Computed values

At the ωB97M-V//ωB97X-D3(BJ) level, the gas-phase dissociation AlMe2(OEt)⁺ → AlMe2 + OEt⁺ (rearranged) (remark: not checked against measurements) shows an energy of dissociation at 0 K of 2.30 eV. At the HSE06 on r2SCAN geometries level, an In atom (neighbours O at 2.06, 2.15, 2.15, 2.15 and 2.23 Å; nearest metal Zn at 3.01 Å; 2.72 Å from the defect) at interstitial H (charge 0; as H on metal; nearest metals Zn at 1.8 Å, In at 2.1 Å, In at 2.7 Å, Ga at 3.2 Å and In at 3.5 Å) in InGaZnO4 (amorphous, quench rate = 270 K/ps) (remark: a learned potential made the glass; the structure isn't a minimum in HSE06; this form is never the stable one in HSE06) shows a site-projected s spin magnetisation (PAW sphere) of -0.003 electrons, an on-site p spin magnetisation within the PAW radius of -0.004 electrons and a d component of the site-projected spin magnetisation (PAW sphere) of -0.001 electrons. According to LAK on r2SCAN geometries, an O atom (bonded to 1 In and 2 Ga; to 2 In and 2 Ga without the defect; 2.13 Å from the defect) at an O vacancy (charge +2; the missing O was bonded to 2 In and 1 Ga; nearest metals In at 2.2 Å, Ga at 2.3 Å, In at 2.6 Å, In at 3.0 Å and Ga at 3.4 Å) in In-Ga-Zn oxide (amorphous, 3:2:1 metal atomic ratio) (remark: such values missed their lab check; a learned potential made the glass) has an electric quadrupole coupling constant C_Q of the O-17 nucleus of 4.49 MHz. According to GGA-PBEsol, Ce-doped monoclinic (P21/c) ZrO2 with 12.5% of the cation sites substituted, the dopants filling adjacent cation planes in turn, normal to the polar phase's c axis (stress-free, Zr28Ce4O64 cell) has an average low-frequency dielectric constant at constant strain of 22.3, a smallest principal component of the clamped static dielectric tensor of 18.8, an intermediate principal low-frequency dielectric constant at constant strain, ionic plus electronic of 23.1 and a highest principal static relative permittivity at constant strain of 25.1. At the r2SCAN ΔSCF level, a Ga atom (with a share of the trapped electrons; neighbours O at 1.85, 1.90 and 1.94 Å; nearest metal Ga at 2.54 Å; 1.61 Å from the defect) at an O vacancy (charge 0; the missing O was bonded to 1 In and 2 Ga; nearest metals Ga at 1.6 Å, Ga at 1.6 Å, In at 2.7 Å, Ga at 3.2 Å and Zn at 3.3 Å) in amorphous In-Ga-Zn oxide (In:Ga:Zn = 2:1:2) (remark: not checked against measurements; a learned potential made the glass) shows a XPS chemical shift ΔEb of the Ga 2p level relative to its mean in the defect-free film of -0.27 eV. According to HSE06 on r2SCAN+rVV10 geometries, a 3-layer stack of GaS in AbbA BccB CaaC stacking (sites lettered from the bottom, anions in capitals) (remark: not checked against measurements) has an atom-averaged electrostatic potential of layer 2 minus that of layer 1 (counting from the bottom) of -0.2 mV and an atom-averaged electrostatic potential of layer 3 minus that of layer 2 (counting from the bottom) of -13.4 mV. According to PBEsol + Kubo-Greenwood, antisite disorder in TiSi2 (space group Cmcm) (long-range order parameter 0.91, where 1 is ordered and 0 random, atoms at rest, averaged over directions) (remark: not checked against measurements) has a residual electrical resistivity of 137 micro-ohm cm. At the r2SCAN on r2SCAN+rVV10 geometries level, a Cl atom (bonded to Si; Cl-Si 2.03 Å; one of 4 alike) of intact adsorbed Si2Cl6 on Al2O3 (amorphous, 7.2 surface OH per nm²) (coverage 0.90 per nm²) (remark: one small patch, and a learned potential made the glass; the surface is metastable, as it has a lower form; a bond of the surface opens) shows a ground-state QTAIM charge of Cl of -0.73 e, a Cl Bader charge (core-hole state, incl. hole charge) of 0.03 e, a Bader electrons gained by the adsorbate upon core-hole creation (overestimates the charge transfer) of 0.08 and a CLS_max − CLS_min for Cl 2p3/2 over like atoms (initial state) of 0.25 eV. At the r²SCAN level, substitutional Mg (Mg_Si) in c-Si (charge -2) shows an onsite force constant Φii of the magnesium atom along any direction of 8.6 eV/Å². At the r²SCAN level, an O atom (bonded to 2 In, 1 Ga and 1 Zn; 2.98 Å from the defect) at an O vacancy holding one H (charge +1; as H on metal; the missing O was bonded to 1 In and 3 Zn; nearest metals Zn at 1.9 Å, Zn at 1.9 Å, Zn at 1.9 Å, In at 2.4 Å and Zn at 3.4 Å) in amorphous In-Ga-Zn oxide (In:Ga:Zn = 1:1:4) (remark: such values missed their lab check; a learned potential made the glass) shows an electric quadrupole coupling constant C_Q of the O-17 nucleus of 2.14 MHz and a quadrupole asymmetry parameter η of 0.86. According to ωB97M-V//ωB97X-D3(BJ), the gas-phase dissociative ionization e⁻ + MoOCl4 → MoOCl3 + Cl⁺ + 2 e⁻ (remark: not checked against measurements) has a thermochemical threshold at 0 K of 14.82 eV. At the LAK on r2SCAN geometries level, a Ga atom (neighbours O at 1.81, 1.87, 1.90 and 1.92 Å; nearest metal Ga at 3.08 Å; 4.01 Å from the defect) at an O vacancy (charge +1; the missing O was bonded to 3 Ga; nearest metals Ga at 1.8 Å, Ga at 1.9 Å, Ga at 2.9 Å, Zn at 3.7 Å and Ga at 3.7 Å) in amorphous ternary oxide containing gallium and zinc in a mole ratio of 5 to 1 (remark: not checked against measurements; a learned potential made the glass; the isotropic part lacks core polarization; this form is never the stable one in HSE06) shows a Ga-69 isotropic HFCC of 245 MHz, a principal ⁶⁹Ga hyperfine coupling constant of smallest magnitude of 238 MHz, an intermediate-magnitude ⁶⁹Ga A-tensor principal component of 238 MHz and a ⁶⁹Ga hyperfine coupling Azz (largest-magnitude principal value) of 258 MHz. At the PBEsol on r2SCAN geometries level, an additional lithium atom in the amorphous Al2SiO5 matrix (charge +1, Fermi level at mid-gap, mean over cells' lowest sites) (remark: not checked against measurements; a learned potential made the glass) shows an E_sol vs. bulk Li of -2.50 eV and a solution energy referenced to the isolated Li atom of -4.17 eV. According to r2SCAN with HSE06 band edges, Ru on Zr's site in ZrO2 (space group Pca21) (with the pure elements as reservoirs) (remark: not checked against measurements) has a defect formation enthalpy with the Fermi energy at midgap of 9.06 eV and a most stable charge state with the Fermi level at midgap of 0.00 e. According to scalar-relativistic Hartree-Fock, the isolated neutral K–Tl diatomic system (lowest electronic state found, relative to the separate atoms) (remark: not checked against measurements; lacks spin-orbit coupling, which matters here) has a pair potential V(r) at r = 2.8 Å of 0.588 eV and a pair potential V(r) at r = 3 Å of 0.209 eV. At the LAK on r2SCAN geometries level, an O atom (bonded to 1 In and 3 Zn; 3.76 Å from the defect) at interstitial H (charge -1; as H on metal; nearest metals In at 1.8 Å, Zn at 1.9 Å, In at 2.5 Å, In at 2.8 Å and Zn at 2.8 Å) in amorphous In-Zn oxide (In:Zn = 1:1) (remark: such values missed their lab check; a learned potential made the glass; usually not the lowest form at this charge) shows an electric quadrupole coupling constant C_Q of the O-17 nucleus of -1.53 MHz. According to r2SCAN-D4//ωB97X-D3(BJ), the gas-phase ion-pair formation e⁻ + ZnMe2(py) → ZnMe(py)⁺ + CH3⁻ + e⁻ (py: pyridine) (remark: not checked against measurements) has a thermochemical threshold at 0 K of 7.70 eV. According to RPBE on rescaled PBEsol geometries, a (113)-oriented surface of CoSi2 (cobalt silicide) (fluorite structure, unreconstructed, terrace ending in a whole Si-Co-Si layer, vicinal to (111), lowest-energy edge termination in PBEsol at midway chemical potentials, whose least coordinated atom is Si with 5 neighbours, with 1 more Si atom per period than the crystal and its terraces would have) (remark: not checked against measurements) has a surface energy per unit area (chemical potentials midway between the pure elements' limits) of 1.7 J/m². According to ωB97M-V/SMD//B3LYP-D4, the third transition state for cleavage of the Ge–Si bond in the SiGe cluster model GeHF2-SiH3 by OH⁻ in aqueous solution (3 further explicit waters, etchant at 1 mol/L, associative path; at this point: H transfer) has an IAO-derived charge of the germanium center of 1.59 e and a charge of the departing Si atom in the intrinsic atomic orbital basis of -0.10 e. According to rev-vdW-DF2 on r2SCAN+rVV10 geometries, the reaction Si-O + HF → Si-F + H-O of one molecule with one Si-O bond in P2O5-SiO2 glass with an atomic ratio Si:P of 8:1 (model composition Si32P4O74) (at one 1.6 Å bond picked as typical, with the attacked Si bonded to 4 O, and the leaving O to 2 Si at an angle of 156° to the bond) (remark: not checked against measurements; the glass is a bond-switching model) has an E(pre-reaction complex) − E(empty glass) − E(free molecule) of -0.45 eV. At the scalar-relativistic ωB97M-V level, the isolated neutral K–Zn diatomic system (lowest electronic state found, relative to the separate atoms) (remark: not checked against measurements) shows a pair potential V(r) at r = 1.8 Å of 5.862 eV, a pair potential V(r) at r = 2 Å of 3.571 eV, a pair potential V(r) at r = 2.2 Å of 2.244 eV, a pair potential V(r) at r = 2.4 Å of 1.322 eV, a pair potential V(r) at r = 2.6 Å of 0.741 eV and a pair potential V(r) at r = 2.8 Å of 0.385 eV. At the scalar-relativistic r2SCAN level, the isolated neutral C–Ne diatomic system (lowest electronic state found, relative to the separate atoms) (remark: not checked against measurements) shows a pair potential V(r) at r = 1.3 Å of 3.260 eV, a pair potential V(r) at r = 1.4 Å of 2.236 eV, a pair potential V(r) at r = 1.5 Å of 1.529 eV, a pair potential V(r) at r = 1.6 Å of 1.034 eV, a pair potential V(r) at r = 1.8 Å of 0.445 eV and a pair potential V(r) at r = 2 Å of 0.169 eV. According to HSE06 on r2SCAN geometries, cleavage on the (11-20) plane of Si3N4 (space group P63/m, #176) (β-Si3N4-type structure, a cut that shares one atomic plane's atoms between the two sides, with N outermost on both sides) (remark: not checked against measurements) has a relaxed cleavage energy (sum over both faces, 1×1 cell) of 4.20 J/m². At the r2SCAN+rVV10//rev-vdW-DF2 level, the bond-scission step acac(ad) → CH3C(O)CHC(CH2)O(ad) + H(ad) on the Rh(111) facet (acac: acetylacetonate) (remark: not checked against measurements; the slab's lower magnetic state isn't used) shows a ΔE_rxn (species adsorbed separately) of -0.41 eV.